1. TS for inward diffusion of N at Ru(0001), end states: most stable surface site and most stable subsurface site down to 2.15 Å, moving atom: the most weakly adsorbed of 3 N per cell (5.2 nm⁻²), others remain adsorbed: rev-vdW-DF2 largest displacement of a host atom (in the cell, from all its N atoms together) 0.84 Å, strain energy of the host lattice (in the cell, from all its N atoms together) 2.44 eV
2. Si adsorbed on Al(111), most favorable site, 2.0 Si atoms nm⁻²: rev-vdW-DF2 largest displacement of a host atom 0.11 Å, strain energy of the host lattice 0.09 eV
3. interstitial chlorine just below the silicon-terminated (111) surface of NiSi$_{2}$, 2.0 Cl/nm², most stable site at a depth of 2.58–5.16 Å: rev-vdW-DF2 (remark: a whole plane shifted sideways, so it may depend on the slab's size) largest displacement of a host atom 0.76 Å, strain energy of the host lattice 4.04 eV
4. atomic F on the Al-terminated θ-CuAl2(001) surface, the most weakly bound atom of an adsorbed layer of 9.6 F atoms/nm² (7 per cell), with the others left on the surface, most stable site: rev-vdW-DF2 (remark: the layer reconstructs the surface, and other reconstructions may be lower) largest displacement of a host atom (in the cell, from all its F atoms together) 2.48 Å, strain energy of the host lattice (in the cell, from all its F atoms together) 2.99 eV
5. subsurface interstitial C under the Si-terminated IrSi(011) surface, axes b < a < c, 1.3 C atoms/nm², most stable site 2.15 to 4.3 Å deep: rev-vdW-DF2 (remark: a whole plane shifted sideways, so it may depend on the slab's size) largest displacement of a host atom 0.55 Å, strain energy of the host lattice 1.03 eV
6. O at a subsurface interstitial site of Ir(111), least tightly bound of 3 adsorbed O per cell (5.2 per nm²), incorporated at its most favorable site 2.15 to 4.3 Å into the slab, with the others kept on the surface: rev-vdW-DF2 largest displacement of a host atom (in the cell, from all its O atoms together) 0.50 Å, strain energy of the host lattice (in the cell, from all its O atoms together) 2.43 eV
7. subsurface interstitial F under the Ni/Si-terminated NiSi(111) surface, axes b < a < c, 1.3 F atoms/nm², most stable site 2.15 to 4.3 Å deep: rev-vdW-DF2 (remark: a host atom moved far off its site) largest displacement of a host atom 1.35 Å, strain energy of the host lattice 2.29 eV
8. atomic oxygen adsorbed on the Al–Co-terminated (110) surface of CoAl, most favorable site, 1.5 O atoms nm⁻²: rev-vdW-DF2 largest displacement of a host atom 0.10 Å, strain energy of the host lattice 0.10 eV
9. atomic N on the Si-terminated tetragonal WSi2(112) surface, most favorable site, 1.2 N atoms nm⁻²: rev-vdW-DF2 largest displacement of a host atom 0.23 Å, strain energy of the host lattice 0.29 eV
10. TS for inward diffusion of C at Rh(110), C coverage 1.6 atoms/nm², between the most stable surface site and the most stable subsurface site up to 2.15 Å deep: rev-vdW-DF2 largest displacement of a host atom 0.79 Å, strain energy of the host lattice 1.18 eV
11. N at a subsurface interstitial site of Mo(110), least tightly bound of 3 adsorbed N per cell (5.3 per nm²), incorporated at its most favorable site 2.15 to 4.3 Å into the slab, with the others kept on the surface: rev-vdW-DF2 largest displacement of a host atom (in the cell, from all its N atoms together) 0.68 Å, strain energy of the host lattice (in the cell, from all its N atoms together) 2.50 eV
12. interstitial H atom beneath the tetragonal MoSi$_{2}$(112) surface with Si termination, least tightly bound of 8 adsorbed H per cell (9.7 per nm²), incorporated at its most favorable site 2.15 to 4.3 Å into the slab, with the others kept on the surface: rev-vdW-DF2 largest displacement of a host atom (in the cell, from all its H atoms together) 0.59 Å, strain energy of the host lattice (in the cell, from all its H atoms together) 0.72 eV
13. S adatom on the Al-terminated RuAl(100) surface, most favorable site, 1.4 S atoms nm⁻²: rev-vdW-DF2 largest displacement of a host atom 0.07 Å, strain energy of the host lattice 0.05 eV
14. H adsorbed on Pd(100), most favorable site, 1.6 H atoms nm⁻²: rev-vdW-DF2 largest displacement of a host atom 0.05 Å, strain energy of the host lattice 0.01 eV
15. atomic H on the Si-terminated C54-TiSi2(111) surface, axes a < b < c, 1.5 H atoms/nm², most stable site: rev-vdW-DF2 (remark: the clean surface is partly reconstructed) largest displacement of a host atom 0.08 Å, strain energy of the host lattice 0.04 eV
16. transition state for diffusion of O into the Si-terminated MnP-type RhSi(011) surface, axes b < a < c, 1.3 O atoms/nm², between its most stable site on the surface and that up to 2.15 Å deep: rev-vdW-DF2 largest displacement of a host atom 0.54 Å, strain energy of the host lattice 1.61 eV
17. Si-terminated TaSi$_{2}$(10$\bar{1}$2) with H at the transition state for inward diffusion, H coverage 1.0 atoms/nm², between the most stable surface site and the most stable subsurface site up to 2.15 Å deep: rev-vdW-DF2 largest displacement of a host atom 0.59 Å, strain energy of the host lattice 0.44 eV
18. N absorbed interstitially just beneath the Al$_{3}$Sc(111) surface with Al/Sc termination, 1.1 N atoms/nm², lowest-energy site within 2.15 Å below the surface: rev-vdW-DF2 largest displacement of a host atom 0.12 Å, strain energy of the host lattice 0.11 eV
19. subsurface interstitial O under the Ta(110) surface, 1.6 O atoms/nm², most stable site up to 2.15 Å deep: rev-vdW-DF2 largest displacement of a host atom 0.59 Å, strain energy of the host lattice 1.06 eV